At the r2SCAN level, a Zn atom (bonded to 3 O and 1 H; to 4 O without the defect; 1.69 Å from the defect) at interstitial H (charge -1; as H on metal; nearest metals Zn at 1.6 Å, Zn at 1.7 Å, Ga at 2.3 Å, Zn at 2.9 Å and Zn at 3.0 Å) in a-In–Ga–Zn–O with cation ratio In:Ga:Zn = 1:3:6 (remark: not checked against measurements; a learned potential made the glass; usually not the lowest form at this charge; without the cell's charged background, about 0.2 eV higher per unit of positive charge; with the core hole its sign may differ) shows an initial-state chemical shift of the Zn 1s binding energy from its mean in the defect-free film of 0.15 eV and an initial-state Zn 1s core-level shift (CLS) from the same atom's binding energy in the pristine structure of 0.26 eV.
At the r2SCAN level, a Zn atom (bonded to 4 O; 3.27 Å from the defect) at an O vacancy holding one H (charge -1; as H on metal; the missing O was bonded to 1 In and 2 Zn; nearest metals Zn at 1.2 Å, In at 1.9 Å, Zn at 2.1 Å, Ga at 3.1 Å and Zn at 3.7 Å) in InGaZnO4 (amorphous, low density, 5.53 g/cm³) (remark: not checked against measurements; a learned potential made the glass; metals trap two of the electrons, and in HSE06 such forms are almost never as stable as charge +1; includes a lasting rearrangement of the glass; without the cell's charged background, about 0.2 eV higher per unit of positive charge; with the core hole its sign may differ) shows an initial-state chemical shift of the Zn 1s binding energy from its mean in the defect-free film of -0.38 eV and an initial-state Zn 1s core-level shift (CLS) from the same atom's binding energy in the pristine structure of 0.00 eV.
At the r2SCAN level, a Zn atom (bonded to 4 O; 3.79 Å from the defect) at interstitial H (charge -1; as a hydroxyl; nearest metals Zn at 2.2 Å, Zn at 2.3 Å, In at 2.5 Å, In at 2.6 Å and In at 2.6 Å) in amorphous InZnO_x (In/Zn = 1/3) (remark: not checked against measurements; a learned potential made the glass; it may ionize in a larger cell; metals trap two of the electrons, and in HSE06 such forms are almost never as stable as charge +1; includes a lasting rearrangement of the glass; without the cell's charged background, about 0.2 eV higher per unit of positive charge; with the core hole its sign may differ) shows an initial-state chemical shift of the Zn 1s binding energy from its mean in the defect-free film of 0.34 eV and an initial-state Zn 1s core-level shift (CLS) from the same atom's binding energy in the pristine structure of 0.17 eV.
At the r2SCAN level, a Zn atom (bonded to 5 O; 2.77 Å from the defect) at interstitial H (charge +1; as a hydroxyl; nearest metals Zn at 2.4 Å, Zn at 2.4 Å, In at 2.5 Å, Zn at 2.8 Å and In at 2.9 Å) in a-In–Ga–Zn–O with cation ratio In:Ga:Zn = 5:1:6 (remark: not checked against measurements; a learned potential made the glass; without the cell's charged background, about 0.2 eV higher per unit of positive charge; with the core hole its sign may differ) shows an initial-state chemical shift of the Zn 1s binding energy from its mean in the defect-free film of 0.28 eV and an initial-state Zn 1s core-level shift (CLS) from the same atom's binding energy in the pristine structure of 0.18 eV.
At the r2SCAN level, a Zn atom (bonded to 4 O; 2.43 Å from the defect) at interstitial H (charge -1; as a hydroxyl; nearest metals Zn at 2.4 Å, Zn at 2.5 Å, In at 2.7 Å, Zn at 2.8 Å and Zn at 3.3 Å) in amorphous In-Ga-Zn oxide (In:Ga:Zn = 1:1:2) (remark: not checked against measurements; a learned potential made the glass; metals trap two of the electrons, and in HSE06 such forms are almost never as stable as charge +1; includes a lasting rearrangement of the glass; without the cell's charged background, about 0.2 eV higher per unit of positive charge; with the core hole its sign may differ) shows an initial-state chemical shift of the Zn 1s binding energy from its mean in the defect-free film of 0.12 eV and an initial-state Zn 1s core-level shift (CLS) from the same atom's binding energy in the pristine structure of 0.22 eV.